Computed values

According to PBEsol on HSE06 geometries, Zn on the Si site (Zn_Si) in zinc-blende carborundum (3C polytype, charge -1, spin 1/2, about C3v symmetry, nucleus: Si with 4 C at 1.88 to 1.89 Å, 3.43 Å from the atom with the most spin, mean of 3 alike) has a spin-up minus spin-down electron count in the atom's Voronoi cell of 0.000 electrons. According to PBEsol on HSE06 geometries, the C–Y complex (C_O–Y_Hf) in monoclinic hafnium(IV) oxide (charge 0, spin 1/2, on the O site with 3 Hf at a mean 2.08 Å, about C1 symmetry, nucleus: Hf with 7 O at 2.05 to 2.22 Å, 3.09 Å from the atom with the most spin) has a spin-up minus spin-down electron count in the atom's Voronoi cell of 0.009 electrons. At the PBEsol on HSE06 geometries level, the F–Ge complex (F_O–Ge_La) in A-type lanthanum sesquioxide (charge -1, spin 1/2, on the O site with 4 La at a mean 2.39 Å, about C1 symmetry, nucleus: La with 7 O at 2.34 to 3.10 Å, 3.72 Å from the atom with the most spin) (remark: this charge is never the stable one) shows a spin-up minus spin-down electron count in the atom's Voronoi cell of 0.040 electrons. According to HSE06 hybrid DFT, the Si–W complex (Si_Hf–W_Hf) in hafnium zirconate (#7) (polar orthorhombic phase, Hf and Zr in alternate (001) planes, charge -1, spin 3/2, about C1 symmetry, nucleus: Hf with 7 O at 2.04 to 2.31 Å, 3.44 Å from the atom with the most spin) has a spin-up minus spin-down electron count in the atom's Voronoi cell of 0.007 electrons and a d contribution to the site's PAW-sphere spin magnetisation of 0.005 electrons.